Calculated properties

Pt6PbSn (I4/mmm) by r²SCAN => magnetic moment 0.00 μB per atom
LaGeSe (P4/nmm) by r²SCAN => volume 26.2 Å³ per atom
Ba2TiO4 (I4/mmm) by HSE06 => computed least direct gap 3.48 eV, computed band gap with spin-orbit coupling 3.29 eV
Pt5Ag3Ga2 (P-6m2) by revTPSS => magnetic moment 0.00 μB per atom
CaMgZr12O26 (R-3) by HSE06 => computed least direct gap 5.41 eV
NbRe2N2 (P63/mmc) by r²SCAN => magnetic moment 0.00 μB per atom
TiTaCo (I4mm) by PBEsol => volume 14.5 Å³ per atom
Ti4PdZnGa10 (Pmmm) by r²SCAN => magnetic moment 0.00 μB per atom
NaSr4GaAs2Te3 (C2/c) by HSE06 => computed band gap 1.89 eV
Ta (P2/m) by PBEsol => formation energy 0.04 eV per atom
Hg2Nb2O7 (Ima2) by r²SCAN => volume 13.2 Å³ per atom
YRu4Ge2 (P42/mnm) by r²SCAN => formation energy -0.45 eV per atom